Relaxed structures from a DFT study of NO adsorbed on Al-terminated Ni2Al3(10-11)

They can include metastable forms and reference structures, such as a clean host or a free molecule. Learned potentials proposed many of the starting structures, and made any amorphous part.

A slab (Al60NNi30O), relaxed in rev-vdW-DF2 with the first 50 atoms held:
92
Lattice="11.7163 0 0 -5.5533 10.3166 0 0 0 22.5" pbc="T T F"
Al 5.361 1.13 6
Al 1.908 3.193 6
Al -1.546 5.256 6
Al 6.716 7.32 6
Al 3.262 9.383 6
Al 2.685 0.572 6.107
Al 8.154 1.882 6.054
Al -0.769 2.635 6.107
Al 4.7 3.946 6.054
Al 7.493 4.698 6.107
Al 1.246 6.009 6.054
Al 4.039 6.762 6.107
Al -2.208 8.072 6.054
Al 0.585 8.825 6.107
Al 6.055 10.136 6.054
Ni 9.837 0.777 7.418
Ni 6.383 2.841 7.418
Ni 2.929 4.904 7.418
Ni -0.524 6.967 7.418
Ni -3.978 9.031 7.418
Ni 7.162 0.221 7.528
Ni 3.708 2.284 7.528
Ni 0.254 4.348 7.528
Ni -3.2 6.411 7.528
Ni 5.063 8.474 7.528
Al 2.598 0.427 8.839
Al -0.856 2.49 8.839
Al 7.407 4.553 8.839
Al 3.953 6.617 8.839
Al 0.499 8.68 8.839
Al 5.391 1.179 8.892
Al 8.184 1.932 8.946
Al 1.937 3.243 8.892
Al 4.73 3.995 8.946
Al -1.517 5.306 8.892
Al 1.276 6.059 8.946
Al 6.746 7.369 8.892
Al -2.178 8.122 8.946
Al 3.292 9.433 8.892
Al 6.085 10.185 8.946
Ni 7.074 0.074 10.257
Ni 3.62 2.138 10.257
Ni 0.166 4.201 10.257
Ni -3.287 6.264 10.257
Ni 4.975 8.328 10.257
Ni 0.945 1.582 10.366
Ni 9.207 3.645 10.366
Ni 5.753 5.708 10.366
Ni 2.299 7.771 10.366
Ni -1.155 9.835 10.366
Al 8.104 1.793 11.637
Al 1.202 5.92 11.647
Al -2.251 7.996 11.642
Al 5.991 10.04 11.625
Al 2.615 0.456 11.723
Al -0.849 2.511 11.698
Al 4.648 3.851 11.663
Al 7.43 4.578 11.694
Al 3.956 6.626 11.716
Al 0.515 8.713 11.728
Al 5.412 1.227 11.779
Al 1.954 3.281 11.787
Al -1.487 5.351 11.761
Al 6.771 7.404 11.76
Al 3.31 9.467 11.76
Ni 0.791 1.372 13.144
Ni 6.469 2.943 13.216
Ni 9.131 3.471 13.168
Ni 5.669 5.548 13.18
Ni 2.184 7.59 13.194
Ni 9.85 0.854 13.255
Ni 3.001 4.95 13.323
Ni -0.463 7.042 13.263
Ni -3.951 9.078 13.252
Ni -1.269 9.679 13.252
Al 8.013 1.697 14.445
Al 1.126 5.764 14.448
Al -2.374 7.755 14.406
Al 5.856 9.856 14.396
Al 2.604 0.481 14.5
Al 5.418 1.122 14.5
Al -0.729 2.643 14.463
Al 1.884 3.158 14.507
Al 4.677 3.807 14.496
Al 7.571 4.764 14.451
Al -1.497 5.199 14.463
Al 4.07 6.845 14.469
Al 6.695 7.295 14.483
Al 0.583 8.848 14.516
Al 3.187 9.398 14.459
N 2.931 1.98 15.53
O 4.436 2.324 15.59

A slab (Al60NNi30O), relaxed in rev-vdW-DF2 with the first 50 atoms held:
92
Lattice="11.7163 0 0 -5.5533 10.3166 0 0 0 22.5" pbc="T T F"
Al 5.361 1.13 6
Al 1.908 3.193 6
Al -1.546 5.256 6
Al 6.716 7.32 6
Al 3.262 9.383 6
Al 2.685 0.572 6.107
Al 8.154 1.882 6.054
Al -0.769 2.635 6.107
Al 4.7 3.946 6.054
Al 7.493 4.698 6.107
Al 1.246 6.009 6.054
Al 4.039 6.762 6.107
Al -2.208 8.072 6.054
Al 0.585 8.825 6.107
Al 6.055 10.136 6.054
Ni 9.837 0.777 7.418
Ni 6.383 2.841 7.418
Ni 2.929 4.904 7.418
Ni -0.524 6.967 7.418
Ni -3.978 9.031 7.418
Ni 7.162 0.221 7.528
Ni 3.708 2.284 7.528
Ni 0.254 4.348 7.528
Ni -3.2 6.411 7.528
Ni 5.063 8.474 7.528
Al 2.598 0.427 8.839
Al -0.856 2.49 8.839
Al 7.407 4.553 8.839
Al 3.953 6.617 8.839
Al 0.499 8.68 8.839
Al 5.391 1.179 8.892
Al 8.184 1.932 8.946
Al 1.937 3.243 8.892
Al 4.73 3.995 8.946
Al -1.517 5.306 8.892
Al 1.276 6.059 8.946
Al 6.746 7.369 8.892
Al -2.178 8.122 8.946
Al 3.292 9.433 8.892
Al 6.085 10.185 8.946
Ni 7.074 0.074 10.257
Ni 3.62 2.138 10.257
Ni 0.166 4.201 10.257
Ni -3.287 6.264 10.257
Ni 4.975 8.328 10.257
Ni 0.945 1.582 10.366
Ni 9.207 3.645 10.366
Ni 5.753 5.708 10.366
Ni 2.299 7.771 10.366
Ni -1.155 9.835 10.366
Al 8.102 1.798 11.637
Al 4.651 3.86 11.638
Al 1.208 5.928 11.641
Al 6.002 10.063 11.641
Al 2.604 0.453 11.71
Al -0.846 2.511 11.715
Al -1.469 5.357 11.725
Al 3.967 6.635 11.715
Al 6.768 7.435 11.725
Al -2.262 7.981 11.674
Al 0.519 8.698 11.71
Al 5.414 1.217 11.763
Al 1.959 3.28 11.773
Al 7.437 4.605 11.757
Al 3.314 9.47 11.773
Ni 0.812 1.408 13.208
Ni 9.066 3.449 13.207
Ni 5.648 5.491 13.207
Ni 2.209 7.572 13.208
Ni -1.246 9.682 13.186
Ni 9.912 0.837 13.278
Ni 6.413 2.891 13.272
Ni 2.947 4.998 13.278
Ni -0.485 7.079 13.257
Ni -3.899 9.118 13.257
Al 7.997 1.554 14.403
Al 4.486 3.652 14.403
Al -1.7 5.335 14.363
Al 1.016 5.748 14.432
Al 6.856 7.222 14.363
Al 5.934 9.81 14.432
Al 2.707 0.66 14.472
Al 5.345 1.102 14.492
Al -0.778 2.746 14.471
Al 1.842 3.196 14.479
Al 4.14 6.806 14.472
Al 0.653 8.887 14.472
Al 3.296 9.326 14.479
Al 7.406 4.552 14.634
Al -2.263 7.979 14.568
N -3.241 6.344 15.103
O 7.908 5.382 16.162
